Within r2SCAN+rVV10, Mo(CO)6 adsorbed on a full inhibitor layer of (dimethylamino)trimethylsilane (bound by SiMe3(NMe2) → SiC5H14N* + ½ H2; 2.0 per nm²), less one molecule per cell, on bare W(110) (1.48 nm² cell) is found to have a minimum interatomic distance between O of the adsorbed molecule and W of the substrate surface of 2.27 Å, a vertical position of the precursor's Mo atom relative to the topmost non-hydrogen atom of the unperturbed layer, positive above of 0.3 Å and a Bader charge of the adsorbate of -0.24 e.